Simulation summary

Formula, System, Method, Shortest bond from adsorbate Mo to surface Mo [Å], Shortest bond from adsorbate N to surface Mo [Å], Shortest bond from adsorbate Cl to surface Mo [Å], Longest C-C bond length within the adsorbate [Å], Mo-N bond length within the adsorbate [Å], C-N bond length within the adsorbate [Å]
Mo((CH3)3CN)2Cl2 adsorbed on Mo(110) precovered with 11.4 H per nm², 1.75 nm² surface supercell, rev-vdW-DF2, 2.61, 2.01, 2.58, 1.54, 1.93, 1.48